Computed values

At the LAK ΔSCF on r2SCAN geometries level, a Ga atom (neighbours O at 1.84, 1.85 and 1.87 Å; H at 1.59 Å; nearest metal Ga at 3.08 Å; 1.59 Å from the defect) at an O vacancy holding two H (charge 0; as two H on metals; the missing O was bonded to 2 In and 1 Ga; nearest metals Ga at 1.8 Å, In at 2.1 Å, In at 2.4 Å, Ga at 3.4 Å and Zn at 3.5 Å) in a-InGaZnO (In:Ga:Zn = 3:1:2) (remark: not checked against measurements; a learned potential made the glass) shows a core-level Ga 2p binding-energy shift (relative to its element's mean in the defect-free film) of 0.40 eV.

At the CCSD(T)//ωB97X-D3(BJ) level, the gas-phase dissociative electron attachment e⁻ + iPr-fmd → CH3CHNCHNCH(CH3)2 + CH3⁻ (parent molecule: the neutral radical of the N,N'-diisopropylformamidinato ligand) (remark: not checked against measurements) shows a thermochemical threshold energy at 0 K of 1.00 eV.

According to r2SCAN+rVV10, the reaction SiH4(g) → SiH3* + H* (dissociative adsorption; SiH3 goes to the C atom and H to the Si atom) at an atom of a step's edge and a top atom bonded to it (bare Si and bare C) on otherwise H-covered 4H-SiC(000-1) with bilayer steps (2.62 nm² cell) has a length of the new Si-C bond in the product of 1.86 Å and a length of the new H-Si bond in the product of 1.50 Å.

According to LAK with a full core hole on r2SCAN geometries, a random O atom in a-InGaZnO (In:Ga:Zn = 1:1:4) (no defects) (remark: such values missed their lab check; a learned potential made the glass) has an onset of the O K-edge absorption (where the cross-section reaches 0.25 Mb, with 1 eV broadening, calibrated to ZnO's measured peak, mean over the 4 sites where it's bonded to 1 In, 1 Ga and 1 Zn) of 531.78 eV, an onset of the O K-edge absorption (where the cross-section reaches 0.25 Mb, with 1 eV broadening, calibrated to ZnO's measured peak, mean over the 4 sites where it's bonded to 1 In and 3 Zn) of 531.99 eV, an onset of the O K-edge absorption (where the cross-section reaches 0.25 Mb, with 1 eV broadening, calibrated to ZnO's measured peak, mean over the 4 sites where it's bonded to 4 Zn) of 532.12 eV, a centroid of the O K-edge absorption (over 528 to 548 eV, with 1 eV broadening, calibrated to ZnO's measured peak, mean over 32 sites) of 538.51 eV, a centroid of the O K-edge absorption (over 528 to 548 eV, with 1 eV broadening, calibrated to ZnO's measured peak, lowest of 32 sites) of 537.53 eV and a centroid of the O K-edge absorption (over 528 to 548 eV, with 1 eV broadening, calibrated to ZnO's measured peak, highest of 32 sites) of 538.96 eV.

According to r²SCAN, the O-site N dopant in low-density a-InGaZnO₄ (5.53 g/cc) (nearest neighbors of the original O atom: Ga (1.86 Å), Zn (1.94 Å), In (2.32 Å), In (2.40 Å)) (remark: a learned potential made the glass; not checked against measurements, and a related check on crystals missed; one site in one model) has a transition level above valence band (+1/-1) of 0.62 eV.

At the rev-vdW-DF2 level, an ordered monolayer of the aminosilane C22H49NSi (O-H* + R-SiMe2(NMe2) → O-SiMe2R* + HNMe2, R = octadecyl) on (101) surface of α-cristobalite SiO₂ with a single-silanol density of 4.9 nm⁻² (coverage 2.45 molecules nm⁻², 2 per surface cell) (remark: this kind of calculation missed its lab check; such tilts were far too large) shows a mean tilt of the tails from the surface normal of 63.5 degrees.

According to LAK on r2SCAN geometries, a Ga atom (bonded to 5 O; 3.21 Å from the defect) at an O vacancy holding one H (charge +1; as H on metal; the missing O was bonded to 3 Ga; nearest metals Ga at 1.8 Å, Ga at 2.3 Å, Ga at 2.8 Å, Ga at 3.0 Å and Ga at 3.1 Å) in amorphous In-Ga-Zn oxide (In:Ga:Zn = 1:4:1) (remark: such values missed their lab check; a learned potential made the glass) has a quadrupole coupling C_Q of ⁷¹Ga of 7.1 MHz.

At the r2SCAN-D4//ωB97X-D3(BJ) level, the gas-phase dissociative ionization e⁻ + V(O)H → VO⁺ + H + 2 e⁻ (remark: not checked against measurements) shows a thermochemical threshold energy at 0 K of 10.00 eV.

At the HSE06 on r2SCAN geometries level, Ta-doped β-Ga₂O₃ (C2/m, 4.17% of Ga sites substituted, 1.6×10²¹ cm⁻³) (periodically repeated neutral dopants, site with 6 O neighbors, r2SCAN lattice constants of the pristine host, no SOC) (remark: not checked against measurements) shows a calculated mean energy of the majority-spin impurity band in the gap (above the valence band edge) of 3.65 eV, a calculated bottom of the majority-spin impurity band in the gap (above the valence band edge) of 3.57 eV, a calculated top of the majority-spin impurity band in the gap (above the valence band edge) of 3.70 eV, a filling of the majority-spin impurity band in the gap of 100 %, a share on Ta of the majority-spin impurity band in the gap of 78 % and a share on Ta's neighbors of the majority-spin impurity band in the gap of 10 %.

At the RPBE//r2SCAN+rVV10 level, the removal of one surface atom as SF4(g) on monolayer MoS₂ with 11.5 × 10¹⁴ cm⁻² of adsorbed fluorine (cell area 1.40 nm²) (remark: not checked against measurements; a rebuilt layer, which a real surface needn't reach; an upper bound; its electronic state is in doubt) shows a removal energy (at the easiest site found, with any ligands taken from the surface) of 8.96 eV.

At the r2SCAN+rVV10 level, the reaction SiMe3(OMe) → C4H11OSi* + H* (by C-H scission, on the surface's metal atoms; SiMe3(OMe) = methoxytrimethylsilane) on bare TiN(100) (1.16 nm² cell) shows a C-H distance at the transition state (a bond that the reaction breaks) of 1.64 Å, a lower bound on the transition state's imaginary frequency of 1009 cm-1 and a zero-point correction to the transition-state energy (relative to the separated reactants) of -0.13 eV.

At the LAK on r2SCAN geometries level, an O atom (bonded to 2 Ga and 1 Zn; 3.31 Å from the defect) at an O vacancy holding two H (charge 0; as two H on metals; the missing O was bonded to 3 Ga; nearest metals Ga at 1.9 Å, Ga at 2.0 Å, Ga at 2.4 Å, Ga at 3.3 Å and Ga at 3.4 Å) in amorphous Ga-Zn-O with Ga:Zn = 2:1 (remark: such values missed their lab check; a learned potential made the glass; the sign means little, as η is near 1) shows a quadrupole coupling C_Q of ¹⁷O of 3.73 MHz.

At the r2SCAN+rVV10 level, a surface Zr atom (bonded to 6 O, and to O of the adsorbate; 1.1 Å below the adsorbate-free surface's top heavy atom) beside the adsorbed product of the step O-H* + MoO2Cl2 → O-MoO2Cl* + HCl on hydroxylated m-ZrO₂(001) at a bridging OH coverage of 7.5 nm⁻² (surface coverage 0.93 nm⁻²) (remark: the product may have lower forms) shows a shortest bond length Zr-O of 2.01 Å, a longest bond length Zr-O of 2.29 Å and a bond length Zr-O (to the adsorbate) of 2.32 Å.

At the ωB97X-D3(BJ) level, gaseous BBr3(PMe3)⁺ (doublet, cation of: tribromo(trimethylphosphine)boron) shows a shortest B-Br distance (center to ligand) of 1.921 Å, a longest B-Br distance (center to ligand) of 2.034 Å, a B-P distance of 1.934 Å, a smallest Br-B-Br angle of 86 degrees, a largest Br-B-Br angle of 117 degrees and a smallest Br-B-P angle of 111 degrees.

At the PBEsol ΔSCF on r2SCAN+rVV10 geometries level, a Cl atom (in Cl3Ta; bonded to Ta, and to Ni of the surface; one of 2 alike) of reacted TaCl5 (split into Cl3Ta (on Ni and Si) and 2 × Cl (on Si)) on bare NiSi(010), in the setting Pnma, whose b is the shortest axis (coverage 0.89 per nm²) (remark: its lab check passed, but had no case like this; the thin slab distorts; the surface is metastable, as it has a lower form; other products may be lower) shows a core-level Cl 2p3/2 binding energy (from the Fermi level, calibrated to one measured line) of 199.27 eV.

According to LAK on r2SCAN geometries, the F-43m phase of InAs with Se-for-As substitution at 6.25% of the As positions (doping level 1.1×10²¹ cm⁻³) (ordered doping with neutral centers, lattice parameters constrained to undoped r2SCAN+rVV10 values, excluding spin-orbit coupling) (remark: not checked against measurements; the sampled k-points may miss some valleys) has a Fermi level above the conduction band edge (undoped host with as many electrons in jellium) of 1.318 eV.

At the ωB97M-V without VV10//ωB97X-D3(BJ) level, gaseous OsOF (name: fluorooxoosmium) shows a dipole moment of 0.09 D.

According to HSE, Ni_{Hf} in baddeleyite-type HfO₂ (charge +1, spin 1/2, about C1 symmetry, nucleus: O with 1 Ni at 1.87 Å and 3 Hf at 2.18 to 2.31 Å, 3.82 Å from the atom with the most spin) (remark: a lower, rearranged state exists; the ground state is unsure) has a net p spin on the atom (in its PAW sphere) of -0.010 electrons.

According to r²SCAN, ZrO₂:La,Y (antipolar Pbca, La = 3.12% of cations, Y = 3.12% of cations, compensating V_O = 1.56% of O sites) (fully relaxed, single Zr₃₀LaYO₆₃ SQS) (remark: not checked against measurements) has a shortest edge of the pseudocubic cell of 5.063 Å, a middle edge of the pseudocubic cell of 5.132 Å and a longest edge of the pseudocubic cell of 5.289 Å.

According to r2SCAN+rVV10, Feᵢ in InSb-I has a Bader charge of the Fe atom (defect charge +2) of 0.58 e and a Bader charge of the Fe atom (defect charge +1) of 0.36 e.

At the PBE0-D3(BJ)//ωB97X-D3(BJ) level, the gas-phase reaction HN(CH3)2 + Si(OH)(OSiH3)3 → H2O + Si(OSiH3)3(N(CH3)2) (second reactant: a molecular model of a lone silanol; surface modeled: silica) (remark: not checked against measurements) shows a transition-state enthalpy at 298 K (relative to the separated reactants, singlet path, step 2 of 2) of 67.4 kJ/mol.

At the r²SCAN level, C_{Ga} in zinc-blende GaAs (F4̄3m, no. 216) (q = -1) shows a displacement of C from the lattice site of 0.00 Å.

According to r2SCAN+rVV10, the initially clean (100) surface of MgO after 0.7 O per nm² have each been replaced by 2 F (cell area 1.41 nm²) has a highest occupied level of the slab's upper half (relative to vacuum) of -5.85 eV and a lowest unoccupied level of the slab's upper half (relative to vacuum) of -1.72 eV.

At the HSE06 on r2SCAN geometries level, a Zn atom (neighbours O at 1.93, 1.97 and 2.00 Å; H at 1.67 Å; nearest metal Zn at 2.80 Å; 1.67 Å from the defect) at interstitial H (charge -1; as H on metal; nearest metals Zn at 1.7 Å, In at 1.9 Å, Zn at 2.8 Å, Zn at 2.9 Å and Zn at 3.2 Å) in amorphous In-Ga-Zn oxide (In:Ga:Zn = 1:3:6) (remark: such values missed their lab check; a learned potential made the glass; usually not the lowest form at this charge; the sign means little, as η is near 1) shows a quadrupole coupling C_Q of ⁶⁷Zn of 13.1 MHz and a field-gradient asymmetry η of 0.97.